When Fr<sub>3</sub>P<sub>2</sub> (C2/c) is calculated with r²SCAN+rVV10, the worst-axis resistivity scaling figure of merit ρ<sub>0</sub> × λ is 145 ×10⁻¹⁶ Ω m² and the charge-current spin polarization P<sub>j</sub> is -100 %. When Sr<sub>3</sub>Au<sub>2</sub>In<sub>7</sub> (R-3m) is calculated with r2SCAN, the worst-axis resistivity scaling figure of merit ρ<sub>0</sub> × λ is 22.0 ×10⁻¹⁶ Ω m². We ran r2SCAN on Y4CoGa3 (Pmm2) and found that its worst-axis resistivity scaling figure of merit ρ<sub>0</sub> × λ is 64.0 ×10⁻¹⁶ Ω m² and its charge-current spin polarization P<sub>j</sub> is 2 %. When Ba4CoOs2O12 (R-3m) is calculated with r²SCAN+U, the worst-axis resistivity scaling figure of merit ρ<sub>0</sub> × λ is 140 ×10⁻¹⁶ Ω m² and the charge-current spin polarization P<sub>j</sub> is -100 %. When Ca<sub>4</sub>Ag<sub>2</sub>Sn (R-3m) is calculated with r2SCAN, the worst-axis resistivity scaling figure of merit ρ<sub>0</sub> × λ is 34.5 ×10⁻¹⁶ Ω m². We ran r2SCAN on La<sub>3</sub>Y (C2/m) and found that its worst-axis resistivity scaling figure of merit ρ<sub>0</sub> × λ is 22.5 ×10⁻¹⁶ Ω m². We ran r2SCAN on Sr<sub>2</sub>Au<sub>7</sub>Zn (P-4m2) and found that its worst-axis resistivity scaling figure of merit ρ<sub>0</sub> × λ is 20.2 ×10⁻¹⁶ Ω m². When Au<sub>6</sub>Zn<sub>8</sub>Ga (R-3) is calculated with r2SCAN, the worst-axis resistivity scaling figure of merit ρ<sub>0</sub> × λ is 15.4 ×10⁻¹⁶ Ω m².